Calculated properties

r2SCAN meta-GGA predicts that GaFe₆Ti in P4/mmm has a resistivity times mean free path along worst axis of 24.4 ×10⁻¹⁶ Ω m² and a spin polarisation of current of 18 %.

r2SCAN meta-GGA predicts that Ti₄AsTe₅ in C2/m has a resistivity times mean free path along worst axis of 106 ×10⁻¹⁶ Ω m².

r2SCAN meta-GGA gives RhSc₂ in Fddd a resistivity times mean free path along worst axis of 29.3 ×10⁻¹⁶ Ω m² and a spin polarisation of current of -26 %.

r2SCAN meta-GGA gives SnTi₂ in I4/mmm a resistivity times mean free path along worst axis of 24.5 ×10⁻¹⁶ Ω m².

r2SCAN meta-GGA gives ScPt6Cu5 in P2/m a resistivity times mean free path along worst axis of 16.5 ×10⁻¹⁶ Ω m².

r2SCAN meta-GGA predicts that Al₃Pt₃Pd₂ in Immm has a resistivity times mean free path along worst axis of 16.8 ×10⁻¹⁶ Ω m².

r2SCAN meta-GGA gives Ru₅MoNb₆ in Immm a resistivity times mean free path along worst axis of 15.9 ×10⁻¹⁶ Ω m².

r2SCAN meta-GGA predicts that Pd2PtAs in Cmcm has a resistivity times mean free path along worst axis of 19.6 ×10⁻¹⁶ Ω m².

r2SCAN meta-GGA predicts that Nb₄Hf₂C₃S₃ in C2/c has a resistivity times mean free path along worst axis of 47.2 ×10⁻¹⁶ Ω m².

r2SCAN meta-GGA predicts that Ga₂AgSr₂ in C2/m has a resistivity times mean free path along worst axis of 56.7 ×10⁻¹⁶ Ω m².

r2SCAN meta-GGA predicts that Au13Ge2 in P-1 has a resistivity times mean free path along worst axis of 23.0 ×10⁻¹⁶ Ω m².

r2SCAN meta-GGA gives Mn₂NbTi₃ in P4/mmm a resistivity times mean free path along worst axis of 19.7 ×10⁻¹⁶ Ω m² and a spin polarisation of current of -12 %.

r2SCAN meta-GGA predicts that CuPd₁₂Fe₃ in P4/mmm has a resistivity times mean free path along worst axis of 13.2 ×10⁻¹⁶ Ω m² and a spin polarisation of current of 57 %.

r2SCAN meta-GGA gives NaLaPd2In4 in Amm2 a resistivity times mean free path along worst axis of 24.9 ×10⁻¹⁶ Ω m².

r2SCAN meta-GGA gives IrNb₁₄Ta in Cmmm a resistivity times mean free path along worst axis of 9.45 ×10⁻¹⁶ Ω m².

r2SCAN+rVV10 predicts that CaAgSn2Te4 in P2/m has a resistivity times mean free path along worst axis of 59.0 ×10⁻¹⁶ Ω m².